Q: What does GGA-PBEsol give for SnZrHf2O8 (space group No. 47)?
A: The density is 7.739 g/cm³, the mean distance to the nearest neighbour is 2.076 Å, the lattice constant a is 3.207 Å, the lattice constant b is 6.803 Å, the lattice constant c is 6.835 Å and the mean distance from Sn to its 6 nearest neighbours is 2.080 Å.

Task: estimate the r²SCAN result for YInSc8Ga2N12 (space group C2/m).
Answer: density 5.234 g/cm³, mean distance to the nearest neighbour 2.211 Å, lattice constant a 9.031 Å, lattice constant b 9.026 Å, lattice constant c 7.145 Å and β of the conventional cell 108.4 °

Task: estimate the GGA-PBEsol result for NiFe3As2 (space group No. 31).
Answer: density 8.748 g/cm³, mean distance to the nearest neighbour 2.283 Å, lattice constant a 3.660 Å, lattice constant b 5.729 Å, lattice constant c 6.809 Å and mean distance from As to its 9 nearest neighbours 2.408 Å

Task: estimate the DFT-LDA result for ZnCd3Te4 (space group P-43m).
Answer: density 6.052 g/cm³, mean distance to the nearest neighbour 2.674 Å, lattice constant a 6.304 Å, mean distance from Cd to its 4 nearest neighbours 2.770 Å and mean distance from Zn to its 4 nearest neighbours 2.616 Å

Task: estimate the r²SCAN result for ZrHfN2 (space group No. 123).
Answer: density 10.50 g/cm³, mean distance to the nearest neighbour 2.275 Å, mean distance from Hf to its 6 nearest neighbours 2.275 Å and mean distance from Zr to its 6 nearest neighbours 2.275 Å

Q: What does GGA-PBEsol give for Mg4AlIn3P4O20 (space group P1)?
A: The density is 3.522 g/cm³, the mean distance to the nearest neighbour is 1.691 Å, the lattice constant a is 5.566 Å, the lattice constant b is 7.190 Å, the lattice constant c is 10.80 Å and the mean distance from Al to its 4 nearest neighbours is 1.770 Å.

Task: estimate the GGA-PBEsol result for Ga2BAs3 (space group No. 36).
Answer: density 5.364 g/cm³, mean distance to the nearest neighbour 2.204 Å, lattice constant a 11.38 Å, lattice constant b 6.567 Å, lattice constant c 6.212 Å and mean distance from B to its 4 nearest neighbours 2.095 Å

Task: estimate the r²SCAN result for Pb2STe (space group No. 8).
Answer: density 7.735 g/cm³, mean distance to the nearest neighbour 2.982 Å, lattice constant a 22.94 Å, lattice constant b 4.423 Å, lattice constant c 7.725 Å and β of the conventional cell 109.4 °

Task: estimate the r²SCAN result for Sn2W (space group No. 180).
Answer: density 12.00 g/cm³, mean distance to the nearest neighbour 2.903 Å, lattice constant a 5.198 Å, lattice constant c 7.472 Å and mean distance from W to its 10 nearest neighbours 2.962 Å

Task: estimate the GGA-PBE result for MoIn (space group No. 221).
Answer: density 9.605 g/cm³, mean distance to the nearest neighbour 2.871 Å, mean distance from Mo to its 8 nearest neighbours 2.871 Å and mean distance from In to its 8 nearest neighbours 2.871 Å

Task: estimate the GGA-PBEsol result for ScHfN2 (space group No. 123).
Answer: density 9.312 g/cm³, mean distance to the nearest neighbour 2.234 Å, mean distance from Hf to its 6 nearest neighbours 2.238 Å and mean distance from Sc to its 6 nearest neighbours 2.238 Å

Task: estimate the GGA-PBE result for NbBi2Li4SbO12 (space group No. 44).
Answer: density 4.559 g/cm³, mean distance to the nearest neighbour 1.943 Å, lattice constant a 6.936 Å, lattice constant b 11.81 Å, lattice constant c 7.577 Å and mean distance from Nb to its 5 nearest neighbours 1.963 Å

Q: What does PBE+D3(BJ) give for As4S2Se2Br3Cl (space group No. 6)?
A: The density is 4.583 g/cm³, the mean distance to the nearest neighbour is 2.509 Å, the lattice constant a is 8.041 Å, the lattice constant b is 3.714 Å, the lattice constant c is 9.672 Å and the β of the conventional cell is 91.64 °.

Task: estimate the GGA-PBE result for InAlGa2O6 (space group No. 146).
Answer: density 6.042 g/cm³, mean distance to the nearest neighbour 1.950 Å, mean distance from Al to its 6 nearest neighbours 1.959 Å and mean distance from In to its 6 nearest neighbours 2.196 Å

Task: estimate the GGA-PBEsol result for Zn3Hg5CdMg3S12 (space group No. 157).
Answer: density 5.310 g/cm³, mean distance to the nearest neighbour 2.427 Å, lattice constant a 6.955 Å, lattice constant c 13.21 Å, mean distance from Cd to its 4 nearest neighbours 2.502 Å and mean distance from Hg to its 4 nearest neighbours 2.525 Å

Q: What does r²SCAN give for ZnCdBi4O12 (space group Pm)?
A: The density is 8.065 g/cm³, the mean distance to the nearest neighbour is 2.102 Å, the lattice constant a is 5.438 Å, the lattice constant b is 7.940 Å, the lattice constant c is 5.750 Å and the β of the conventional cell is 90.42 °.

Q: What does r²SCAN give for Zn3HgTe2Se2 (space group No. 8)?
A: The density is 6.186 g/cm³, the mean distance to the nearest neighbour is 2.563 Å, the lattice constant a is 15.76 Å, the lattice constant b is 4.234 Å, the lattice constant c is 7.339 Å and the β of the conventional cell is 117.4 °.

Task: estimate the GGA-PBE result for Ba2ZrTiO6 (space group Fm-3m).
Answer: density 6.006 g/cm³, mean distance to the nearest neighbour 2.202 Å, lattice constant a 8.261 Å, mean distance from Zr to its 6 nearest neighbours 2.123 Å and mean distance from Ti to its 6 nearest neighbours 2.008 Å

Q: What does GGA-PBEsol give for In3AlSb3As (space group No. 160)?
A: The density is 5.342 g/cm³, the mean distance to the nearest neighbour is 2.640 Å, the lattice constant a is 8.948 Å, the lattice constant c is 10.91 Å, the mean distance from In to its 4 nearest neighbours is 2.771 Å and the mean distance from Al to its 4 nearest neighbours is 2.641 Å.

Task: estimate the GGA-PBEsol result for In2Al2P3As (space group No. 38).
Answer: density 4.013 g/cm³, mean distance to the nearest neighbour 2.433 Å, lattice constant a 4.051 Å, lattice constant b 8.074 Å, lattice constant c 11.42 Å and mean distance from In to its 4 nearest neighbours 2.547 Å

Task: estimate the GGA-PBEsol result for In2Ga2PSb3 (space group Cm).
Answer: density 5.460 g/cm³, mean distance to the nearest neighbour 2.575 Å, lattice constant a 14.46 Å, lattice constant b 4.329 Å, lattice constant c 7.551 Å and β of the conventional cell 100.1 °

Task: estimate the GGA-PBEsol result for Ca7Sr (space group No. 187).
Answer: density 1.816 g/cm³, mean distance to the nearest neighbour 3.867 Å, lattice constant a 7.771 Å, lattice constant c 6.436 Å, mean distance from Sr to its 12 nearest neighbours 3.912 Å and mean distance from Ca to its 12 nearest neighbours 3.903 Å

Task: estimate the GGA-PBEsol result for AlGa3In2Sb6 (space group No. 8).
Answer: density 5.411 g/cm³, mean distance to the nearest neighbour 2.677 Å, lattice constant a 16.43 Å, lattice constant b 4.410 Å, lattice constant c 10.54 Å and β of the conventional cell 105.9 °

Q: What does DFT-LDA give for LiNS3 (space group No. 167)?
A: The density is 2.541 g/cm³, the mean distance to the nearest neighbour is 1.823 Å, the lattice constant a is 5.796 Å, the lattice constant c is 15.79 Å and the mean distance from S to its nearest neighbour is 1.663 Å.

Q: What does GGA-PBEsol give for TiTa3O8 (space group P2/m)?
A: The density is 8.726 g/cm³, the mean distance to the nearest neighbour is 1.995 Å, the lattice constant a is 4.837 Å, the lattice constant b is 2.922 Å, the lattice constant c is 9.677 Å and the β of the conventional cell is 90.59 °.

Task: estimate the GGA-PBE result for WMoBa2O8 (space group No. 82).
Answer: density 5.387 g/cm³, mean distance to the nearest neighbour 1.961 Å, lattice constant a 5.696 Å, lattice constant c 12.97 Å, mean distance from W to its 4 nearest neighbours 1.804 Å and mean distance from Mo to its 4 nearest neighbours 1.785 Å

Q: What does r²SCAN give for Cd3SeTe2 (space group No. 8)?
A: The density is 5.622 g/cm³, the mean distance to the nearest neighbour is 2.734 Å, the lattice constant a is 19.73 Å, the lattice constant b is 4.544 Å, the lattice constant c is 9.091 Å and the β of the conventional cell is 103.3 °.

Task: estimate the GGA-PBE result for In4Sb3As (space group P-43m).
Answer: density 5.371 g/cm³, mean distance to the nearest neighbour 2.779 Å, lattice constant a 6.527 Å and mean distance from Sb to its 4 nearest neighbours 2.860 Å

Q: What does PBE+D3(BJ) give for W3MoSe4S4 (space group Pm)?
A: The density is 8.109 g/cm³, the mean distance to the nearest neighbour is 2.446 Å, the lattice constant a is 5.558 Å, the lattice constant b is 3.213 Å, the lattice constant c is 12.52 Å and the β of the conventional cell is 90.90 °.

Task: estimate the r²SCAN result for CdMgGe2As4 (space group No. 82).
Answer: density 4.839 g/cm³, mean distance to the nearest neighbour 2.489 Å, lattice constant a 5.969 Å, lattice constant c 11.20 Å, mean distance from Cd to its 4 nearest neighbours 2.654 Å and mean distance from Mg to its 4 nearest neighbours 2.607 Å

Q: What does GGA-PBEsol give for Cu2AlInW4O16 (space group C2)?
A: The density is 7.954 g/cm³, the mean distance to the nearest neighbour is 1.887 Å, the lattice constant a is 9.340 Å, the lattice constant b is 11.45 Å, the lattice constant c is 4.921 Å and the β of the conventional cell is 90.98 °.

Q: What does GGA-PBE give for spinel cadmium aluminum oxide?
A: The density is 5.025 g/cm³, the mean distance to the nearest neighbour is 1.986 Å, the lattice constant a is 8.476 Å and the mean distance from Cd to its 4 nearest neighbours is 2.135 Å.